With rev-vdW-DF2, we obtain for W$_4$PCl in P4mm, no. 99 a mass per unit volume of 12.93 g/cc, an avg. NN distance r$_{NN}$ of 2.667 angstrom, a lattice constant a of 3.148 angstrom, a lattice parameter c of 10.39 angstrom and a mean bond length between the Cl site and its 13 nearest neighbours of 3.188 angstrom.